KRbH2F4 (I422), at 2 GPa / OFR2 / mean atomic volume: 13.3 Å^3/atom
CaLaPdZn2 (Imm2) / DFT-r2SCAN / average DOS within approximately ±0.2 eV of the Fermi level: 0.647 states/eV per atom
B5P2As2Sb (R3m) / MACE-MPA-0 (machine-learned potential) / lowest zone-centre optic mode frequency (negative when imaginary): 66.57 cm^-1
TaAlCo4 (F-43m) / DFT-r2SCAN / mean atomic volume: 11.8 Å^3/atom
BaSr3SbBr5 (Imm2) / DFT-PBEsol / mean atomic volume: 36.2 Å^3/atom
GaAl3N3P (Amm2) / vdW-DF2 / modulus of rigidity (Hill average): 86.14 GPa / polycrystalline Young's modulus (Hill): 211.0 GPa / ν_VRH: 0.225 / empirical Vickers hardness estimate: 13.01 GPa / polycrystalline longitudinal sound velocity: 8.426 km/s / transverse acoustic velocity v_T in polycrystalline form: 5.019 km/s
Pb2SnSTe2 (P3m1), at 6 GPa / DFT-r2SCAN / lowest zone-centre optic mode frequency (negative when imaginary): 57.07 cm^-1
Ag2LaAs2 (P-3m1), on the lattice of Mg2LaAs2 / DFT-r2SCAN / phonon-limited basal-plane resistivity at 300 K: 26.66 μΩ cm / ρ_c (phonon-limited, 300 K): 30.03 μΩ cm / λ_ep: 0.331 / mean free path of electrons at 300 K: 6.816 nm
AgTlTe (P4/nmm) / DFT-HSE06 / calculated lowest direct bandgap: 1.581 eV / harmonic mean of the directional hole effective masses: 0.407 m_e
YAu5 (P-62m) / DFT-r2SCAN / mean atomic volume: 19.1 Å^3/atom
Ga4BP5 (R3m) / DFT-PBEsol / electron band mass: 0.24 m_e
HfZrSn2S8 (I-4m2) / DFT-r2SCAN / formation energy: -0.98 eV per atom
B2NP (P-4m2), +1.5% biaxial strain in the (110) plane / evGW0@r2SCAN / calculated lowest direct bandgap: 2.416 eV
MgRhZn (I4mm) / PET-OMAD-S (machine-learned potential) / lowest zone-centre optic mode frequency (negative when imaginary): 167.9 cm^-1
ZrNbMoN3 (P6322) / rSCAN / formation energy: -1.13 eV per atom
zinc-blende beryllium oxide, -1.5% biaxial strain in the (001) plane / PET-OMat-S (machine-learned potential) / average κ_L at 300 K: 377.2 W/(m K) / lattice thermal conductivity perpendicular to the c axis at 300 K: 374.7 W/(m K) / c-axis phonon thermal conductivity κ_ph at T = 300 K: 382.2 W/(m K) / κ_l,avg (300 K, no isotope scattering): 386.4 W/(m K); vs experiment: unstrained BeO (P63mc): thermal conductivity = 209 W/(m K) (311 K), thermal conductivity = 2.5 W/(cm K) (approximate); unstrained BeO (bromellite, P63mc): thermal conductivity = 370 W/(m K) (in the basal plane)